a shorted capacitor of polar (Pca21) ZrO2 (001) between W-ended WN(0001) electrodes (8 cation planes thick, NiAs-type WN strained to fit the film, abrupt single-domain model, polarization counted from cubic fluorite, planes counted from the interface that the polarization points away from) was studied in r2SCAN+rVV10 (remark: not checked against measurements; the electrode is strained by up to 6.8%), where its density of states at the Fermi level in cation plane 1 equals 0.034 per eV per cation, its density of states at the Fermi level in cation plane 2 equals 0.0022 per eV per cation, its density of states at the Fermi level in cation plane 3 equals 9.9e-05 per eV per cation, its density of states at the Fermi level in cation plane 4 equals 8e-06 per eV per cation, its density of states at the Fermi level in cation plane 5 equals 4.4e-05 per eV per cation and its density of states at the Fermi level in cation plane 6 equals 0.00034 per eV per cation.
a tetragonal P4mm KNbO3(001) slab between two Co-terminated CoAl(001) contacts held at the same potential (17 cation planes thick, ending in NbO2, CsCl-type CoAl strained to fit the film, abrupt single-domain model, planes counted from the interface that the polarization points away from) was studied in r2SCAN+rVV10 (remark: not checked against measurements), where its density of states at the Fermi level in cation plane 1 equals 0.14 per eV per cation, its density of states at the Fermi level in cation plane 2 equals 0.0038 per eV per cation, its density of states at the Fermi level in cation plane 3 equals 0.013 per eV per cation, its density of states at the Fermi level in cation plane 4 equals 0.00024 per eV per cation, its density of states at the Fermi level in cation plane 5 equals 0.0014 per eV per cation and its density of states at the Fermi level in cation plane 6 equals 1.9e-05 per eV per cation.
a wurtzite AlN(0001) film sandwiched between Nb-terminated NbN(111) electrodes under short-circuit conditions (8 cation planes thick, rock-salt NbN strained to fit the film, abrupt single-domain model, planes counted from the interface that the polarization points away from) was studied in r2SCAN+rVV10 (remark: not checked against measurements; an electrode reconstructed), where its density of states at the Fermi level in cation plane 1 equals 0.017 per eV per cation, its density of states at the Fermi level in cation plane 2 equals 0.0012 per eV per cation, its density of states at the Fermi level in cation plane 3 equals 0.00019 per eV per cation, its density of states at the Fermi level in cation plane 4 equals 2.6e-05 per eV per cation, its density of states at the Fermi level in cation plane 5 equals 2.6e-05 per eV per cation and its density of states at the Fermi level in cation plane 6 equals 0.00029 per eV per cation.
Within r2SCAN+rVV10, a slab of Pca2_1 HfO2(001) in contact on both sides with the Co face of short-circuited CoSi2(001) electrodes (8 cation planes thick, fluorite-type CoSi2 strained to fit the film, abrupt single-domain model, polarization counted from cubic fluorite, planes counted from the interface that the polarization points away from) (remark: not checked against measurements; the electrode is strained by up to 5.6%) is found to have a density of states at the Fermi level in cation plane 1 of 0.044 per eV per cation, a density of states at the Fermi level in cation plane 2 of 0.0032 per eV per cation, a density of states at the Fermi level in cation plane 3 of 0.00028 per eV per cation, a density of states at the Fermi level in cation plane 4 of 2e-05 per eV per cation, a density of states at the Fermi level in cation plane 5 of 2.4e-05 per eV per cation and a density of states at the Fermi level in cation plane 6 of 0.00038 per eV per cation.
a shorted metal-ferroelectric-metal structure of Pca2_1 Hf0.5Zr0.5O2(111) with Ru(0001) as top and bottom electrodes (6 cation planes thick, ordered alloy, hcp Ru strained to fit the film, abrupt single-domain model, polarization counted from cubic fluorite, polarized from bottom to top, with one added H atom just under cation plane 3 from the bottom (by its place in the cubic fluorite), one per 45 Å², neutral cell, planes counted from the interface that the polarization points away from) was studied in r2SCAN+rVV10 (remark: not checked against measurements), where its density of states at the Fermi level in cation plane 1 equals 0.093 per eV per cation, its density of states at the Fermi level in cation plane 2 equals 0.0064 per eV per cation, its density of states at the Fermi level in cation plane 3 equals 0.00030 per eV per cation, its density of states at the Fermi level in cation plane 4 equals 0.00041 per eV per cation, its density of states at the Fermi level in cation plane 5 equals 0.0072 per eV per cation and its density of states at the Fermi level in cation plane 6 equals 0.14 per eV per cation.
Within r2SCAN+rVV10, a wurtzite GaN(0001) film sandwiched between Ti-terminated TiN(111) electrodes under short-circuit conditions (8 cation planes thick, rock-salt TiN strained to fit the film, abrupt single-domain model, planes counted from the interface that the polarization points away from) (remark: not checked against measurements; the electrode is strained by up to 6.6%) is found to have a density of states at the Fermi level in cation plane 1 of 0.059 per eV per cation, a density of states at the Fermi level in cation plane 2 of 0.0057 per eV per cation, a density of states at the Fermi level in cation plane 3 of 0.00097 per eV per cation, a density of states at the Fermi level in cation plane 4 of 0.00012 per eV per cation, a density of states at the Fermi level in cation plane 5 of 0.00019 per eV per cation and a density of states at the Fermi level in cation plane 6 of 0.0016 per eV per cation.
an orthorhombic (Pca2_1) HfO2(111) ferroelectric capacitor with Mo-terminated MoN(0001) electrodes at zero bias (6 cation planes thick, NiAs-type MoN strained to fit the film, abrupt single-domain model, polarization counted from cubic fluorite, planes counted from the interface that the polarization points away from) was studied in r2SCAN+rVV10 (remark: not checked against measurements; the electrode is strained by up to 5.9%), where its density of states at the Fermi level in cation plane 1 equals 0.048 per eV per cation, its density of states at the Fermi level in cation plane 2 equals 0.0025 per eV per cation, its density of states at the Fermi level in cation plane 3 equals 0.00015 per eV per cation, its density of states at the Fermi level in cation plane 4 equals 0.00030 per eV per cation, its density of states at the Fermi level in cation plane 5 equals 0.0061 per eV per cation and its density of states at the Fermi level in cation plane 6 equals 0.13 per eV per cation.
Within r2SCAN+rVV10, a polar tetragonal (P4mm) BaTiO3(001) slab between the (001) faces of two short-circuited silver electrodes (17 cation planes thick, ending in TiO2, fcc Ag strained to fit the film, abrupt single-domain model, planes counted from the interface that the polarization points away from) (remark: not checked against measurements) is found to have a density of states at the Fermi level in cation plane 1 of 0.070 per eV per cation, a density of states at the Fermi level in cation plane 2 of 0.0031 per eV per cation, a density of states at the Fermi level in cation plane 3 of 0.065 per eV per cation, a density of states at the Fermi level in cation plane 4 of 0.0012 per eV per cation, a density of states at the Fermi level in cation plane 5 of 0.13 per eV per cation and a density of states at the Fermi level in cation plane 6 of 0.0022 per eV per cation.
Within r2SCAN+rVV10, a slab of Pca2_1 Hf0.5Zr0.5O2(111) in contact on both sides with the N face of short-circuited VN(111) electrodes (6 cation planes thick, ordered alloy, rock-salt VN strained to fit the film, abrupt single-domain model, polarization counted from cubic fluorite, planes counted from the interface that the polarization points away from) (remark: not checked against measurements; the electrode is strained by up to 6.9%; an electrode reconstructed) is found to have a density of states at the Fermi level in cation plane 1 of 0.0067 per eV per cation, a density of states at the Fermi level in cation plane 2 of 0.00032 per eV per cation, a density of states at the Fermi level in cation plane 3 of 1.9e-05 per eV per cation, a density of states at the Fermi level in cation plane 4 of 8.7e-05 per eV per cation, a density of states at the Fermi level in cation plane 5 of 0.0018 per eV per cation and a density of states at the Fermi level in cation plane 6 of 0.034 per eV per cation.
a tetragonal P4mm BaTiO3(001) slab between two Co-terminated CoAl(001) contacts held at the same potential (17 cation planes thick, ending in TiO2, CsCl-type CoAl strained to fit the film, abrupt single-domain model, planes counted from the interface that the polarization points away from) was studied in r2SCAN+rVV10 (remark: not checked against measurements), where its density of states at the Fermi level in cation plane 1 equals 0.17 per eV per cation, its density of states at the Fermi level in cation plane 2 equals 0.0085 per eV per cation, its density of states at the Fermi level in cation plane 3 equals 0.013 per eV per cation, its density of states at the Fermi level in cation plane 4 equals 0.00020 per eV per cation, its density of states at the Fermi level in cation plane 5 equals 0.0011 per eV per cation and its density of states at the Fermi level in cation plane 6 equals 1.5e-05 per eV per cation.
Within r2SCAN+rVV10, a short-circuited thin-film capacitor of (001)-oriented P4mm KNbO3 contacted by the SrO planes of two SrRuO3(001) electrodes (17 cation planes thick, ending in NbO2, cubic perovskite SrRuO3 strained to fit the film, abrupt single-domain model, planes counted from the interface that the polarization points away from) (remark: not checked against measurements) is found to have a density of states at the Fermi level in cation plane 1 of 0.041 per eV per cation, a density of states at the Fermi level in cation plane 2 of 0.00093 per eV per cation, a density of states at the Fermi level in cation plane 3 of 0.0026 per eV per cation, a density of states at the Fermi level in cation plane 4 of 5.2e-05 per eV per cation, a density of states at the Fermi level in cation plane 5 of 0.0026 per eV per cation and a density of states at the Fermi level in cation plane 6 of 0.00010 per eV per cation.
a wurtzite Al0.67Sc0.33N(0001) film sandwiched between Ti-terminated TiN(111) electrodes under short-circuit conditions (8 cation planes thick, ordered alloy with zigzag chains of the rarer cation, at -1% biaxial strain, rock-salt TiN strained to fit the film, abrupt single-domain model, planes counted from the interface that the polarization points away from) was studied in r2SCAN+rVV10 (remark: not checked against measurements; the electrode is strained by up to 6.5%), where its density of states at the Fermi level in cation plane 1 equals 0.067 per eV per cation, its density of states at the Fermi level in cation plane 2 equals 0.0071 per eV per cation, its density of states at the Fermi level in cation plane 3 equals 0.00083 per eV per cation, its density of states at the Fermi level in cation plane 4 equals 0.00010 per eV per cation, its density of states at the Fermi level in cation plane 5 equals 0.00017 per eV per cation and its density of states at the Fermi level in cation plane 6 equals 0.00077 per eV per cation.
Within r2SCAN+rVV10, a shorted capacitor of tetragonal (P4mm) KNbO3 (001) between Ag(001) electrodes (16 cation planes thick, ending in NbO2 below and KO above, fcc Ag strained to fit the film, abrupt single-domain model, polarized toward the top interface, reached by spontaneous reversal from the opposite polarity, planes counted from the interface that the polarization points away from) (remark: not checked against measurements) is found to have a density of states at the Fermi level in cation plane 1 of 0.54 per eV per cation, a density of states at the Fermi level in cation plane 2 of 0.0061 per eV per cation, a density of states at the Fermi level in cation plane 3 of 0.34 per eV per cation, a density of states at the Fermi level in cation plane 4 of 0.0030 per eV per cation, a density of states at the Fermi level in cation plane 5 of 0.10 per eV per cation and a density of states at the Fermi level in cation plane 6 of 0.00074 per eV per cation.
Within r2SCAN+rVV10, a short-circuited thin-film capacitor of (001)-oriented P4mm BaTiO3 contacted by the SrO planes of two SrRuO3(001) electrodes (17 cation planes thick, ending in TiO2, cubic perovskite SrRuO3 strained to fit the film, abrupt single-domain model, with Hf in place of all the outermost cations at its top interface, polarized away from the top interface, planes counted from the interface that the polarization points away from) (remark: not checked against measurements) is found to have a density of states at the Fermi level in cation plane 1 of 0.017 per eV per cation, a density of states at the Fermi level in cation plane 2 of 0.00078 per eV per cation, a density of states at the Fermi level in cation plane 3 of 0.00057 per eV per cation, a density of states at the Fermi level in cation plane 4 of 1.4e-05 per eV per cation, a density of states at the Fermi level in cation plane 5 of 2.7e-05 per eV per cation and a density of states at the Fermi level in cation plane 6 of 5.1e-07 per eV per cation.
a shorted metal-ferroelectric-metal structure of Pca2_1 HfO2(001) with Pd(111) as top and bottom electrodes (8 cation planes thick, fcc Pd strained to fit the film, abrupt single-domain model, polarization counted from cubic fluorite, planes counted from the interface that the polarization points away from) was studied in r2SCAN+rVV10 (remark: not checked against measurements; the electrode is strained by up to 5.3%; an electrode reconstructed), where its density of states at the Fermi level in cation plane 1 equals 0.058 per eV per cation, its density of states at the Fermi level in cation plane 2 equals 0.0032 per eV per cation, its density of states at the Fermi level in cation plane 3 equals 0.00023 per eV per cation, its density of states at the Fermi level in cation plane 4 equals 2e-05 per eV per cation, its density of states at the Fermi level in cation plane 5 equals 3.8e-05 per eV per cation and its density of states at the Fermi level in cation plane 6 equals 0.00049 per eV per cation.
Within r2SCAN+rVV10, a tetragonal P4mm PbTiO3(001) slab between two Ni-terminated NiAl(001) contacts held at the same potential (17 cation planes thick, ending in PbO, CsCl-type NiAl strained to fit the film, abrupt single-domain model, planes counted from the interface that the polarization points away from) (remark: not checked against measurements) is found to have a density of states at the Fermi level in cation plane 1 of 0.073 per eV per cation, a density of states at the Fermi level in cation plane 2 of 0.022 per eV per cation, a density of states at the Fermi level in cation plane 3 of 0.0013 per eV per cation, a density of states at the Fermi level in cation plane 4 of 0.00056 per eV per cation, a density of states at the Fermi level in cation plane 5 of 4.1e-05 per eV per cation and a density of states at the Fermi level in cation plane 6 of 3e-05 per eV per cation.
Within r2SCAN+rVV10, a shorted capacitor of polar (Pca21) HfO2 (111) between Si-ended NiSi2(111) electrodes (6 cation planes thick, fluorite-type NiSi2 strained to fit the film, abrupt single-domain model, polarization counted from cubic fluorite, planes counted from the interface that the polarization points away from) (remark: not checked against measurements; the electrode is strained by up to 6.5%) is found to have a density of states at the Fermi level in cation plane 1 of 0.028 per eV per cation, a density of states at the Fermi level in cation plane 2 of 0.0025 per eV per cation, a density of states at the Fermi level in cation plane 3 of 0.00013 per eV per cation, a density of states at the Fermi level in cation plane 4 of 0.00021 per eV per cation, a density of states at the Fermi level in cation plane 5 of 0.0042 per eV per cation and a density of states at the Fermi level in cation plane 6 of 0.067 per eV per cation.
Within r2SCAN+rVV10, a polar tetragonal (P4mm) BaTiO3(001) slab between the (001) faces of two short-circuited platinum electrodes (16 cation planes thick, ending in TiO2 below and BaO above, fcc Pt strained to fit the film, abrupt single-domain model, polarized toward the top interface, planes counted from the interface that the polarization points away from) (remark: not checked against measurements) is found to have a density of states at the Fermi level in cation plane 1 of 0.086 per eV per cation, a density of states at the Fermi level in cation plane 2 of 0.0076 per eV per cation, a density of states at the Fermi level in cation plane 3 of 0.0047 per eV per cation, a density of states at the Fermi level in cation plane 4 of 0.00014 per eV per cation, a density of states at the Fermi level in cation plane 5 of 0.00015 per eV per cation and a density of states at the Fermi level in cation plane 6 of 2.6e-06 per eV per cation.
a wurtzite Al0.67Sc0.33N(0001) film sandwiched between Ir-terminated IrAl(001) electrodes under short-circuit conditions (8 cation planes thick, ordered alloy with zigzag chains of the rarer cation, CsCl-type IrAl strained to fit the film, abrupt single-domain model, planes counted from the interface that the polarization points away from) was studied in r2SCAN+rVV10 (remark: not checked against measurements; the electrode is strained by up to 5.7%), where its density of states at the Fermi level in cation plane 1 equals 0.023 per eV per cation, its density of states at the Fermi level in cation plane 2 equals 0.0023 per eV per cation, its density of states at the Fermi level in cation plane 3 equals 0.00026 per eV per cation, its density of states at the Fermi level in cation plane 4 equals 9.5e-05 per eV per cation, its density of states at the Fermi level in cation plane 5 equals 0.00034 per eV per cation and its density of states at the Fermi level in cation plane 6 equals 0.0024 per eV per cation.
a shorted metal-ferroelectric-metal structure of Pca2_1 HfO2(001) with Au(111) as top and bottom electrodes (8 cation planes thick, fcc Au strained to fit the film, abrupt single-domain model, polarization counted from cubic fluorite, planes counted from the interface that the polarization points away from) was studied in r2SCAN+rVV10 (remark: not checked against measurements; an electrode reconstructed), where its density of states at the Fermi level in cation plane 1 equals 0.011 per eV per cation, its density of states at the Fermi level in cation plane 2 equals 0.0011 per eV per cation, its density of states at the Fermi level in cation plane 3 equals 7.4e-05 per eV per cation, its density of states at the Fermi level in cation plane 4 equals 1.3e-05 per eV per cation, its density of states at the Fermi level in cation plane 5 equals 4.7e-05 per eV per cation and its density of states at the Fermi level in cation plane 6 equals 0.00038 per eV per cation.
WZ Ga0.67Sc0.33N(0001) between Mo-terminated MoN(0001) plates with no voltage across them (8 cation planes thick, ordered alloy with zigzag chains of the rarer cation, NiAs-type MoN strained to fit the film, single domain, planes counted from the interface that the polarization points away from) was studied in r2SCAN+rVV10 (remark: not checked against measurements; an interface reacted), where its density of states at the Fermi level in cation plane 1 equals 0.099 per eV per cation, its density of states at the Fermi level in cation plane 2 equals 0.020 per eV per cation, its density of states at the Fermi level in cation plane 3 equals 0.0029 per eV per cation, its density of states at the Fermi level in cation plane 4 equals 0.00065 per eV per cation, its density of states at the Fermi level in cation plane 5 equals 0.00030 per eV per cation and its density of states at the Fermi level in cation plane 6 equals 0.0014 per eV per cation.
a shorted capacitor of polar (Pca21) ZrO2 (001) between W(110) electrodes (8 cation planes thick, bcc W strained to fit the film, abrupt single-domain model, polarization counted from cubic fluorite, planes counted from the interface that the polarization points away from) was studied in r2SCAN+rVV10 (remark: not checked against measurements), where its density of states at the Fermi level in cation plane 1 equals 0.089 per eV per cation, its density of states at the Fermi level in cation plane 2 equals 0.0054 per eV per cation, its density of states at the Fermi level in cation plane 3 equals 0.00025 per eV per cation, its density of states at the Fermi level in cation plane 4 equals 2e-05 per eV per cation, its density of states at the Fermi level in cation plane 5 equals 4.7e-05 per eV per cation and its density of states at the Fermi level in cation plane 6 equals 0.00056 per eV per cation.
a shorted capacitor of wurtzite Zn0.67Mg0.33O (0001) between N-ended TiN(111) electrodes (8 cation planes thick, ordered alloy with zigzag chains of the rarer cation, rock-salt TiN strained to fit the film, abrupt single-domain model, planes counted from the interface that the polarization points away from) was studied in r2SCAN+rVV10 (remark: not checked against measurements; the electrode is strained by up to 6.1%; an electrode reconstructed), where its density of states at the Fermi level in cation plane 1 equals 0.0028 per eV per cation, its density of states at the Fermi level in cation plane 2 equals 0.00020 per eV per cation, its density of states at the Fermi level in cation plane 3 equals 3.2e-05 per eV per cation, its density of states at the Fermi level in cation plane 4 equals 6.6e-06 per eV per cation, its density of states at the Fermi level in cation plane 5 equals 9.1e-06 per eV per cation and its density of states at the Fermi level in cation plane 6 equals 6.3e-05 per eV per cation.
a shorted metal-ferroelectric-metal structure of Pca2_1 Hf0.5Zr0.5O2(001) with W(110) as top and bottom electrodes (8 cation planes thick, ordered alloy, at +2% biaxial strain, bcc W strained to fit the film, abrupt single-domain model, polarization counted from cubic fluorite, planes counted from the interface that the polarization points away from) was studied in r2SCAN+rVV10 (remark: not checked against measurements), where its density of states at the Fermi level in cation plane 1 equals 0.12 per eV per cation, its density of states at the Fermi level in cation plane 2 equals 0.0069 per eV per cation, its density of states at the Fermi level in cation plane 3 equals 0.00038 per eV per cation, its density of states at the Fermi level in cation plane 4 equals 3.7e-05 per eV per cation, its density of states at the Fermi level in cation plane 5 equals 7.9e-05 per eV per cation and its density of states at the Fermi level in cation plane 6 equals 0.00082 per eV per cation.